Relaxed structures from a DFT study of Mg on In's site next to a vacancy of In in In2O3 (Ia-3)

They can include metastable forms and reference structures, such as a clean host or a free molecule. Learned potentials proposed many of the starting structures, and made any amorphous part.

A periodic cell (In62MgO96, charge -3, net moment 1 μB), relaxed in HSE06:
159
Lattice="0 -10.157 -10.157 0 -10.157 10.157 -10.157 0 10.157" pbc="T T T"
In -2.186 -10.159 -7.635
O -0.982 -11.579 -6.429
O -1.408 -8.807 -6.069
In -2.56 -12.325 -5.083
In -0.005 -10.153 -5.078
O -3.664 -8.82 -4.189
O -1.435 -13.883 -4.115
O -4.138 -11.578 -3.808
O -1.358 -11.105 -3.672
O -0.963 -6.509 -3.73
In -0.03 -12.68 -2.886
In -2.185 -15.257 -2.544
In -2.918 -10.129 -2.494
In -2.191 -5.095 -2.531
In -4.999 -12.719 -2.208
In -0.011 -7.633 -2.172
O -6.584 -11.263 -1.702
O -3.924 -8.569 -1.475
O -3.731 -14.365 -1.413
O -0.958 -13.835 -1.355
O -1.278 -9.214 -1.411
O -0.968 -3.653 -1.35
O -3.527 -11.637 -1.165
O -1.41 -16.6 -0.978
O -1.409 -6.427 -0.952
In -5.077 -15.232 0.009
In -0.001 -15.237 -0.004
In -2.543 -13.024 -0.014
In -7.607 -12.34 0.037
In -10.11 -10.152 -0.036
In -2.595 -7.995 0.025
In -0.009 -5.084 0.004
In -2.542 -2.88 -0.006
O -3.669 -6.349 0.938
O -1.434 -1.335 0.943
O -3.651 -16.592 0.972
O -1.411 -11.504 0.989
O -6.686 -8.682 1.17
O -0.962 -18.894 1.333
O -4.092 -13.829 1.345
O -0.889 -8.744 1.345
O -4.114 -3.613 1.331
O -1.345 -14.265 1.414
O -8.884 -11.112 1.434
O -6.427 -5.968 1.408
O -1.353 -4.102 1.422
O -6.233 -11.744 1.455
O -3.599 -8.983 1.61
In -0.007 -12.692 2.198
In -5.112 -7.664 2.158
In -0.008 -2.529 2.181
In -2.879 -15.233 2.537
In -7.239 -10.177 2.501
In -2.202 -10.136 2.548
In -2.912 -5.086 2.518
In -5.094 -12.693 2.875
In -10.13 -7.634 2.879
In -5.077 -2.524 2.883
O -1.352 -6.043 3.646
O -3.744 -0.956 3.621
O -4.106 -16.65 3.721
O -1.34 -16.208 3.66
O -6.432 -14.288 3.682
O -9.197 -13.807 3.735
O -0.968 -11.573 3.741
O -3.728 -11.154 3.677
O -8.806 -9.209 3.677
O -4.134 -6.486 3.722
O -6.434 -4.083 3.67
O -6.022 -8.745 3.809
O -3.659 -13.897 4.109
O -1.394 -8.808 4.139
O -8.727 -6.429 4.112
O -3.658 -3.729 4.097
O -6.491 -11.504 4.182
In -2.554 -7.276 5.048
In -2.542 -17.435 5.075
In -5.078 -15.239 5.083
In -7.621 -13.039 5.086
In -2.531 -12.36 5.08
In -5.072 -10.165 5.087
In -7.602 -7.985 5.073
In -10.15 -5.085 5.083
In -5.086 -5.083 5.062
In -0.011 -5.075 5.074
In -7.617 -2.859 5.097
O -6.502 -16.57 6.045
O -1.404 -13.896 6.053
O -8.752 -11.503 6.062
O -3.647 -8.817 6.058
O -6.503 -6.427 6.054
O -6.053 -13.815 6.432
O -4.1 -11.585 6.435
O -9.182 -8.732 6.429
O -0.974 -6.496 6.416
O -6.028 -3.675 6.423
O -6.449 -19.34 6.512
O -3.726 -16.187 6.476
O -8.822 -14.26 6.497
O -1.348 -11.14 6.511
O -6.414 -9.188 6.541
O -3.733 -6.061 6.48
O -8.8 -4.119 6.499
In -5.09 -17.798 7.281
In -5.077 -7.615 7.27
In -7.279 -15.24 7.619
In -7.968 -10.154 7.622
In -2.881 -10.16 7.617
In -7.259 -5.07 7.624
In -10.135 -17.795 7.948
In -5.082 -12.694 7.962
O -8.822 -16.194 8.734
O -3.733 -14.252 8.723
O -6.423 -11.124 8.738
O -1.352 -9.199 8.734
O -8.807 -6.047 8.737
O -6.074 -16.638 8.806
O -9.184 -11.584 8.815
O -4.108 -8.73 8.813
O -6.047 -6.501 8.818
O -9.118 -1.434 8.809
O -8.741 -18.972 9.135
O -6.505 -13.873 9.178
O -3.667 -11.494 9.185
O -8.699 -8.814 9.191
O -6.487 -3.723 9.18
In -5.091 -15.229 10.149
In -7.629 -17.459 10.154
In -7.62 -12.348 10.158
In -10.15 -10.156 10.168
In -5.079 -10.151 10.152
In -2.526 -7.969 10.154
In -7.616 -7.264 10.157
O -8.746 -13.876 11.124
O -6.49 -8.804 11.121
O -8.755 -3.75 11.126
O -9.214 -16.628 11.508
O -6.051 -11.564 11.493
O -9.171 -6.493 11.509
O -8.8 -11.131 11.581
O -3.732 -9.185 11.567
O -6.418 -6.043 11.581
In -5.073 -7.617 12.351
In -7.962 -15.229 12.691
In -7.272 -10.145 12.694
In -7.966 -5.069 12.701
In -10.148 -7.626 13.048
O -8.802 -9.188 13.812
O -9.191 -13.819 13.89
O -6.059 -8.722 13.876
O -6.507 -11.492 14.246
O -8.741 -6.422 14.273
In -5.111 -10.142 15.249
In -10.139 -10.162 15.252
In -7.626 -7.979 15.271
O -8.743 -11.499 16.198
O -9.201 -8.739 16.563
In -10.116 -12.677 17.441
Mg -8.02 -10.09 17.7

A periodic cell (In62MgO96, charge -2), relaxed in HSE06:
159
Lattice="0 -10.157 -10.157 0 -10.157 10.157 -10.157 0 10.157" pbc="T T T"
In -2.215 -10.156 -7.608
In -0.019 -7.618 -7.279
O -0.945 -11.574 -6.415
O -1.402 -8.817 -6.028
In -2.515 -12.344 -5.102
Mg -5.02 -10.259 -5.024
O -1.402 -13.886 -4.112
O -3.676 -8.825 -4.123
O -3.996 -11.611 -3.779
O -1.28 -11.115 -3.654
O -0.97 -6.51 -3.727
O -6.06 -9.693 -3.105
In -2.867 -10.144 -2.588
In -2.19 -5.069 -2.552
In -2.189 -15.242 -2.532
In -5.039 -12.635 -2.297
O -6.117 -10.636 -1.981
O -3.737 -14.251 -1.431
O -0.97 -13.801 -1.351
O -1.296 -9.198 -1.433
O -0.992 -3.676 -1.364
O -3.983 -8.676 -1.312
O -1.427 -16.574 -0.964
O -3.661 -11.483 -0.979
O -1.401 -6.423 -0.97
In -5.058 -10.08 -0.078
In -5.076 -15.201 -0.007
In -0.009 -15.237 -0.006
In -2.541 -13.024 -0.02
In -7.727 -12.363 -0.001
In -2.487 -7.951 0.021
In -5.077 -5.079 0.008
In -0.004 -5.07 -0.013
In -2.535 -2.878 -0.009
O -1.414 -11.496 0.948
O -3.682 -16.571 0.985
O -6.471 -8.802 0.955
O -3.642 -6.414 0.98
O -1.44 -1.344 0.98
O -6.079 -11.556 1.17
O -4.125 -13.794 1.334
O -0.958 -8.745 1.34
O -4.109 -3.65 1.347
O -1.023 -18.899 1.373
O -1.37 -14.256 1.41
O -3.725 -9.183 1.426
O -6.428 -6.055 1.422
O -1.342 -4.11 1.421
O -8.832 -11.14 1.473
In -0.009 -12.692 2.201
In -5.066 -7.616 2.189
In -0.017 -2.537 2.199
In -2.891 -15.24 2.539
In -2.195 -10.164 2.541
In -7.279 -10.138 2.49
In -2.884 -5.074 2.543
In -5.096 -12.689 2.842
In -0.006 -7.628 2.888
In -5.055 -2.508 2.917
O -3.77 -11.134 3.634
O -8.802 -9.18 3.649
O -4.121 -16.662 3.743
O -1.37 -16.213 3.672
O -6.419 -14.283 3.661
O -9.194 -13.815 3.738
O -1.021 -11.576 3.709
O -6.053 -8.743 3.718
O -4.106 -6.512 3.739
O -1.342 -6.052 3.658
O -6.423 -4.117 3.65
O -3.716 -0.968 3.659
O -6.511 -11.517 4.026
O -3.676 -13.893 4.096
O -1.442 -8.816 4.101
O -8.748 -6.436 4.12
O -3.64 -3.755 4.106
In -2.55 -17.461 5.1
In -5.074 -15.27 5.088
In -0.005 -15.231 5.084
In -7.614 -13.058 5.06
In -2.539 -12.355 5.075
In -10.133 -10.158 5.072
In -5.09 -10.161 5.057
In -7.62 -7.961 5.07
In -2.53 -7.278 5.093
In -5.08 -5.08 5.065
In -0.002 -5.093 5.092
In -7.628 -2.859 5.061
O -1.426 -13.894 6.043
O -8.689 -11.507 6.039
O -3.681 -8.813 6.045
O -6.495 -6.434 6.049
O -6.482 -16.731 6.091
O -6.05 -13.872 6.42
O -4.162 -11.591 6.406
O -9.168 -8.739 6.427
O -0.991 -6.484 6.444
O -6.037 -3.668 6.401
O -3.739 -16.209 6.51
O -8.792 -14.276 6.488
O -1.412 -11.117 6.503
O -6.422 -9.195 6.484
O -3.742 -6.047 6.501
O -8.804 -4.153 6.498
In -5.052 -17.852 7.313
In -10.14 -12.699 7.265
In -5.087 -7.605 7.27
In -7.26 -15.272 7.624
In -7.952 -10.16 7.617
In -2.922 -10.155 7.62
In -7.266 -5.046 7.606
In -10.103 -17.836 7.958
In -5.088 -12.706 7.967
In -10.139 -7.617 7.963
O -8.807 -16.156 8.733
O -3.742 -14.266 8.737
O -6.422 -11.122 8.746
O -1.41 -9.189 8.733
O -8.792 -6.042 8.749
O -6.031 -16.667 8.827
O -9.169 -11.579 8.806
O -4.162 -8.722 8.824
O -6.052 -6.435 8.813
O -9.263 -1.568 8.952
O -6.475 -3.564 9.133
O -6.496 -13.888 9.186
O -3.681 -11.5 9.188
O -8.699 -8.809 9.191
O -8.926 -18.821 9.399
In -7.646 -17.425 10.162
In -7.614 -12.35 10.174
In -10.133 -10.162 10.158
In -5.094 -10.149 10.182
In -2.545 -7.953 10.165
In -7.612 -7.264 10.179
O -8.747 -13.881 11.113
O -6.515 -8.803 11.204
O -8.737 -3.772 11.15
O -9.21 -16.609 11.538
O -6.046 -11.576 11.509
O -9.201 -6.51 11.496
O -8.8 -11.131 11.59
O -3.77 -9.17 11.591
O -6.422 -6.031 11.576
In -5.111 -7.648 12.426
In -7.973 -15.233 12.699
In -7.975 -5.087 12.7
In -7.245 -10.192 12.788
O -8.84 -9.191 13.76
O -9.208 -13.858 13.856
O -6.061 -8.774 14.066
O -8.731 -6.4 14.247
O -6.443 -11.512 14.3
In -7.69 -7.986 15.22
In -10.142 -10.14 15.293
O -8.934 -11.652 16
O -9.244 -8.582 16.438
In -10.108 -12.64 17.43
In -10.153 -10.168 20.264

A periodic cell (In62MgO96, charge +1, net moment 3 μB), relaxed in HSE06:
159
Lattice="0 -10.157 -10.157 0 -10.157 10.157 -10.157 0 10.157" pbc="T T T"
In -2.2 -10.157 -7.612
In -0.009 -7.628 -7.276
O -0.961 -11.576 -6.401
O -1.446 -8.824 -6.024
In -2.548 -12.339 -5.09
In -0.004 -10.162 -5.069
O -1.424 -13.878 -4.103
O -3.833 -8.795 -4.095
O -4.141 -11.549 -3.762
O -0.975 -6.511 -3.743
O -1.366 -11.117 -3.646
O -6.674 -9.838 -3.113
In -0.004 -12.693 -2.884
In -2.938 -10.139 -2.586
In -2.127 -5.013 -2.56
In -2.158 -15.269 -2.548
In -4.913 -12.866 -2.327
O -6.729 -10.545 -2.158
In 0 -7.62 -2.204
O -3.686 -14.316 -1.4
O -1.389 -9.184 -1.43
O -0.933 -3.626 -1.352
O -0.97 -13.82 -1.347
O -4.142 -8.749 -1.311
O -1.38 -16.606 -0.988
O -3.828 -11.517 -0.996
O -1.418 -6.41 -0.99
In -5.082 -15.233 0.021
In -2.538 -13.047 0.004
In -0.001 -10.163 -0.01
In -2.495 -7.934 0.019
In -0.004 -5.088 -0.008
In -2.535 -2.886 -0.019
In -0.07 -0.121 -0.019
In -7.72 -12.423 0.067
In -4.937 -10.119 0.158
O -1.461 -11.49 0.931
O -6.465 -8.812 0.929
O -3.655 -16.575 0.982
O -3.649 -6.412 0.969
O -1.457 -1.375 1.001
O -6.087 -11.555 1.211
O -0.968 -18.924 1.341
O -4.126 -13.795 1.332
O -0.96 -8.744 1.334
O -1.351 -14.268 1.408
O -6.394 -6.022 1.447
O -1.339 -4.117 1.413
O -4.091 -3.639 1.351
O -8.846 -11.163 1.482
O -3.678 -9.137 1.489
In -0.006 -12.698 2.191
In -5.066 -7.588 2.219
In -0.034 -2.564 2.238
In -2.876 -15.24 2.539
In -7.31 -10.142 2.524
In -2.874 -5.064 2.545
In -2.144 -10.157 2.581
In -5.075 -12.692 2.872
In -0.01 -7.615 2.872
In -5.071 -2.523 2.899
O -3.751 -11.123 3.627
O -6.423 -4.111 3.648
O -3.699 -0.982 3.633
O -4.118 -16.656 3.744
O -1.35 -16.225 3.652
O -6.417 -14.271 3.655
O -0.977 -11.571 3.716
O -8.829 -9.186 3.661
O -6.066 -8.744 3.703
O -4.093 -6.504 3.738
O -1.342 -6.046 3.651
O -9.184 -13.808 3.75
O -6.506 -11.513 4.042
O -3.648 -13.885 4.092
O -1.392 -8.808 4.128
O -8.742 -6.438 4.1
O -3.653 -3.745 4.113
Mg -4.939 -0.064 4.89
In -7.618 -2.861 5.038
In -2.552 -17.447 5.076
In -5.067 -15.229 5.058
In -7.621 -13.044 5.071
In -2.509 -12.341 5.076
In -5.082 -10.16 5.059
In -7.627 -7.968 5.078
In -2.534 -7.283 5.077
In -10.151 -5.075 5.074
In -5.084 -5.103 5.05
In -0.016 -5.061 5.071
O -1.383 -13.868 6.038
O -8.731 -11.513 6.047
O -3.672 -8.813 6.039
O -6.492 -6.448 6.044
O -6.443 -16.733 6.113
O -6.054 -13.866 6.413
O -4.127 -11.59 6.398
O -9.188 -8.749 6.426
O -0.974 -6.492 6.402
O -6.033 -3.707 6.392
O -3.678 -16.129 6.478
O -8.811 -14.284 6.507
O -1.359 -11.098 6.506
O -6.423 -9.198 6.483
O -3.731 -6.047 6.5
O -8.789 -4.141 6.486
In -4.901 -17.607 7.345
In -5.077 -7.612 7.271
In -7.274 -15.246 7.618
In -7.957 -10.161 7.616
In -2.893 -10.153 7.607
In -7.282 -5.08 7.594
In -10.135 -17.811 7.878
In -5.078 -12.692 7.951
O -8.777 -16.269 8.736
O -3.717 -14.256 8.722
O -6.42 -11.124 8.736
O -1.321 -9.192 8.724
O -8.802 -6.05 8.744
O -5.998 -16.614 8.837
O -9.189 -11.574 8.806
O -4.109 -8.722 8.816
O -6.052 -6.439 8.814
O -9.132 -1.474 8.92
O -6.447 -3.549 9.124
O -6.495 -13.887 9.176
O -3.658 -11.49 9.177
O -8.741 -8.813 9.184
O -8.847 -18.892 9.431
In -10.152 -15.252 10.148
In -7.538 -17.343 10.201
In -5.05 -15.181 10.178
In -7.619 -12.348 10.16
In -5.08 -10.155 10.168
In -2.528 -7.959 10.16
In -7.621 -7.282 10.17
O -8.739 -13.909 11.098
O -6.501 -8.81 11.179
O -8.746 -3.793 11.165
O -9.17 -16.672 11.493
O -6.05 -11.58 11.496
O -9.191 -6.515 11.492
O -8.821 -11.142 11.58
O -3.742 -9.172 11.585
O -6.418 -6.046 11.581
In -5.093 -7.644 12.4
In -7.976 -15.228 12.706
In -7.26 -10.191 12.75
In -7.962 -5.089 12.698
O -8.819 -9.163 13.762
O -9.202 -13.85 13.851
O -6.045 -8.765 14.033
O -8.738 -6.368 14.241
O -6.434 -11.487 14.284
In -7.667 -7.908 15.146
In -10.085 -10.132 15.298
O -8.844 -11.61 16.042
O -9.097 -8.607 16.505
In -10.061 -12.624 17.424

A periodic cell (In62MgO96, charge +2, net moment 4 μB), relaxed in HSE06:
159
Lattice="0 -10.157 -10.157 0 -10.157 10.157 -10.157 0 10.157" pbc="T T T"
In -2.199 -10.158 -7.609
In -0.013 -7.626 -7.271
O -0.96 -11.574 -6.401
O -1.443 -8.821 -6.022
In -0.013 -15.215 -5.084
In -2.542 -12.345 -5.086
In 0 -10.163 -5.067
O -1.423 -13.887 -4.092
O -3.831 -8.8 -4.097
O -4.142 -11.556 -3.758
O -0.968 -6.493 -3.738
O -1.363 -11.123 -3.646
O -6.646 -9.823 -3.113
In 0 -12.694 -2.878
In -2.933 -10.143 -2.586
In -2.147 -15.275 -2.538
In -2.15 -5.035 -2.542
In -4.892 -12.872 -2.317
O -6.726 -10.569 -2.188
O -3.679 -14.325 -1.392
O -1.388 -9.186 -1.431
O -0.963 -13.824 -1.335
O -4.148 -8.759 -1.315
O -0.962 -3.646 -1.319
O -1.378 -16.613 -0.982
O -3.815 -11.523 -0.989
O -1.418 -6.418 -0.986
In -5.075 -15.239 0.029
In -2.532 -13.052 0.014
In -2.504 -7.94 0.013
In -0.012 -5.1 0.008
In -2.555 -2.888 0.003
In -0.071 -0.12 -0.016
In -7.72 -12.428 0.063
In -4.943 -10.127 0.154
O -1.454 -11.494 0.948
O -6.47 -8.82 0.928
O -3.653 -16.578 0.99
O -3.651 -6.417 0.97
O -1.454 -1.377 0.999
O -6.09 -11.562 1.21
O -0.968 -18.924 1.341
O -4.122 -13.798 1.337
O -0.964 -8.746 1.33
O -1.341 -14.264 1.428
O -6.397 -6.033 1.444
O -1.342 -4.12 1.423
O -4.098 -3.646 1.354
O -8.846 -11.164 1.462
O -3.686 -9.142 1.483
In -5.068 -7.594 2.216
In -0.034 -2.566 2.24
In -2.877 -15.244 2.544
In -7.311 -10.143 2.523
In -2.876 -5.07 2.546
In -2.161 -10.166 2.558
In -5.079 -12.698 2.873
In -0.021 -7.596 2.852
In -5.054 -2.52 2.897
O -3.742 -11.133 3.63
O -6.392 -4.145 3.625
O -3.702 -0.985 3.637
O -4.122 -16.665 3.749
O -1.346 -16.215 3.663
O -6.416 -14.271 3.66
O -9.179 -13.809 3.75
O -0.957 -11.554 3.748
O -8.827 -9.177 3.659
O -6.065 -8.742 3.707
O -4.091 -6.511 3.737
O -1.341 -6.041 3.657
O -6.501 -11.511 4.043
O -3.646 -13.892 4.099
O -1.448 -8.783 4.092
O -8.742 -6.413 4.113
O -3.649 -3.748 4.118
Mg -4.93 -0.065 4.898
In -7.527 -2.946 5.016
In -2.552 -17.449 5.078
In -5.073 -15.236 5.059
In -7.619 -13.042 5.076
In -2.523 -12.35 5.076
In -5.079 -10.157 5.06
In -0.05 -10.031 5.111
In -7.626 -7.964 5.08
In -2.548 -7.267 5.085
In -5.061 -5.124 5.055
O -3.661 -8.819 6.048
O -6.456 -16.747 6.113
O -1.379 -13.858 6.064
O -8.728 -11.512 6.052
O -6.502 -6.436 6.054
O -6.052 -13.869 6.417
O -4.109 -11.59 6.404
O -9.186 -8.746 6.424
O -0.961 -6.512 6.402
O -6.014 -3.72 6.393
O -3.683 -16.138 6.478
O -8.81 -14.285 6.51
O -1.322 -11.106 6.515
O -6.418 -9.195 6.486
O -3.727 -6.053 6.513
O -8.782 -4.032 6.492
In -4.909 -17.616 7.343
In -5.082 -7.616 7.282
In -7.277 -15.248 7.622
In -7.954 -10.16 7.618
In -2.9 -10.155 7.619
In -7.282 -5.068 7.608
In -10.136 -17.818 7.889
In -5.082 -12.695 7.956
In -10.155 -7.621 7.952
O -8.781 -16.279 8.738
O -3.727 -14.259 8.728
O -6.419 -11.125 8.744
O -1.321 -9.202 8.722
O -8.809 -6.031 8.728
O -6.002 -16.619 8.834
O -9.187 -11.573 8.814
O -4.111 -8.723 8.825
O -6.054 -6.436 8.82
O -9.122 -1.469 8.877
O -6.446 -3.543 9.113
O -6.503 -13.89 9.183
O -3.661 -11.493 9.183
O -8.739 -8.804 9.182
O -8.844 -18.903 9.42
In -10.155 -10.159 10.146
In -7.539 -17.352 10.2
In -10.152 -15.255 10.157
In -5.058 -15.189 10.179
In -7.618 -12.349 10.167
In -5.084 -10.154 10.178
In -2.531 -7.961 10.167
In -7.616 -7.281 10.167
O -8.738 -13.91 11.123
O -6.507 -8.811 11.188
O -8.75 -3.793 11.16
O -9.171 -16.675 11.5
O -6.055 -11.578 11.517
O -9.185 -6.513 11.486
O -8.821 -11.138 11.585
O -3.744 -9.176 11.593
O -6.417 -6.046 11.584
In -10.154 -12.69 12.355
In -5.096 -7.649 12.405
In -7.974 -15.237 12.7
In -7.958 -5.085 12.7
In -7.271 -10.191 12.759
O -8.851 -9.165 13.772
O -9.173 -13.805 13.894
O -6.062 -8.787 14.036
O -8.744 -6.375 14.239
O -6.453 -11.506 14.318
In -7.677 -7.914 15.144
In -10.154 -15.221 15.239
O -8.845 -11.571 15.989
O -9.097 -8.677 16.517
In -10.14 -12.657 17.5

A periodic cell (In62MgO96, charge +1, net moment 3 μB), relaxed in HSE06:
159
Lattice="0 -10.157 -10.157 0 -10.157 10.157 -10.157 0 10.157" pbc="T T T"
In -2.183 -10.165 -7.641
In -0.023 -7.616 -7.271
O -0.957 -11.574 -6.413
O -1.45 -8.823 -6.012
In -0.007 -15.226 -5.076
In -2.535 -12.349 -5.099
In -0.005 -10.158 -5.075
O -1.425 -13.895 -4.096
O -3.846 -8.803 -4.097
O -4.14 -11.563 -3.769
O -1.368 -11.124 -3.655
O -0.977 -6.495 -3.734
O -6.656 -9.823 -3.124
In -0.004 -12.695 -2.886
In -2.941 -10.146 -2.593
In -2.126 -15.298 -2.528
In -2.163 -5.041 -2.541
In -4.887 -12.88 -2.327
O -6.764 -10.521 -2.166
In -0.004 -7.622 -2.206
O -3.676 -14.333 -1.399
O -1.392 -9.192 -1.439
O -0.971 -13.806 -1.337
O -4.148 -8.763 -1.318
O -0.979 -3.666 -1.328
O -1.384 -16.602 -0.963
O -3.821 -11.525 -0.998
O -1.421 -6.427 -0.983
In -5.071 -15.245 0.022
In -2.534 -13.053 0.008
In -0.003 -10.158 -0.017
In -2.512 -7.945 0.01
In -0.017 -5.096 0.001
In -2.543 -2.871 0.002
In -7.711 -12.433 0.053
In -4.952 -10.129 0.151
O -1.46 -11.49 0.941
O -3.658 -16.585 0.99
O -6.452 -8.839 0.961
O -3.658 -6.419 0.967
O -1.399 -1.35 0.953
O -6.074 -11.586 1.206
O -4.121 -13.805 1.334
O -0.966 -8.743 1.322
O -4.101 -3.652 1.346
O -0.987 -18.91 1.366
O -1.348 -14.252 1.431
O -6.433 -6.067 1.412
O -1.344 -4.113 1.422
O -8.814 -11.164 1.464
O -3.685 -9.146 1.477
In -5.086 -7.592 2.207
In -0.025 -2.545 2.211
In -2.878 -15.247 2.54
In -7.301 -10.142 2.526
In -2.876 -5.075 2.538
In -2.165 -10.166 2.552
In -0.022 -7.597 2.845
In -5.078 -12.7 2.869
In -5.052 -2.524 2.886
O -3.742 -11.135 3.63
O -6.391 -4.155 3.613
O -3.694 -0.989 3.621
O -4.128 -16.666 3.745
O -1.359 -16.209 3.676
O -6.418 -14.27 3.654
O -9.187 -13.806 3.736
O -0.96 -11.553 3.74
O -8.828 -9.173 3.657
O -6.061 -8.738 3.723
O -4.087 -6.518 3.732
O -1.341 -6.043 3.66
O -6.497 -11.51 4.045
O -3.65 -13.893 4.099
O -1.452 -8.784 4.081
O -8.746 -6.413 4.13
O -3.649 -3.751 4.111
Mg -4.927 -0.071 4.888
In -5.056 -5.131 5.047
In -7.528 -2.954 5.006
In -2.561 -17.453 5.079
In -5.082 -15.239 5.058
In 0.001 -15.224 5.084
In -7.626 -13.04 5.065
In -2.522 -12.35 5.076
In -5.076 -10.156 5.063
In -0.051 -10.029 5.104
In -7.628 -7.964 5.08
In -2.53 -7.268 5.099
O -8.732 -11.503 6.042
O -3.659 -8.821 6.046
O -6.46 -16.74 6.095
O -1.383 -13.863 6.061
O -6.496 -6.437 6.053
O -6.052 -13.865 6.414
O -4.109 -11.59 6.406
O -9.189 -8.744 6.425
O -0.933 -6.531 6.427
O -6.012 -3.723 6.382
O -3.692 -16.146 6.478
O -8.806 -14.267 6.488
O -1.323 -11.114 6.505
O -6.421 -9.195 6.487
O -3.719 -6.055 6.51
O -8.78 -4.042 6.486
In -4.932 -17.62 7.345
In -5.079 -7.618 7.279
In -7.279 -15.237 7.628
In -7.959 -10.159 7.613
In -2.894 -10.156 7.624
In -7.281 -5.069 7.603
In -10.056 -17.854 7.956
In -5.079 -12.699 7.959
O -8.789 -16.174 8.74
O -3.733 -14.265 8.733
O -6.426 -11.121 8.739
O -1.358 -9.208 8.724
O -8.812 -6.031 8.723
O -6.022 -16.63 8.827
O -9.192 -11.569 8.804
O -4.13 -8.722 8.823
O -6.058 -6.438 8.816
O -9.127 -1.54 8.881
O -6.436 -3.557 9.105
O -6.495 -13.877 9.184
O -3.672 -11.498 9.184
O -8.744 -8.802 9.179
O -8.835 -18.871 9.349
In -10.105 -0.018 10.102
In -7.634 -17.433 10.173
In -10.151 -15.243 10.158
In -5.082 -15.208 10.175
In -7.621 -12.345 10.161
In -5.089 -10.15 10.17
In -2.519 -7.97 10.161
In -7.62 -7.277 10.164
O -8.74 -13.884 11.127
O -6.514 -8.807 11.181
O -8.746 -3.799 11.15
O -9.204 -16.626 11.537
O -6.058 -11.575 11.512
O -9.192 -6.512 11.477
O -8.825 -11.129 11.575
O -3.754 -9.184 11.586
O -6.421 -6.045 11.579
In -10.153 -12.687 12.352
In -5.094 -7.653 12.397
In -7.978 -15.245 12.686
In -7.272 -10.191 12.75
In -7.964 -5.08 12.694
O -8.853 -9.165 13.743
O -9.174 -13.806 13.892
O -6.06 -8.793 14.027
O -8.742 -6.374 14.225
O -6.449 -11.514 14.307
In -7.678 -7.917 15.131
O -8.85 -11.582 15.968
O -9.109 -8.668 16.462
In -10.142 -12.665 17.502
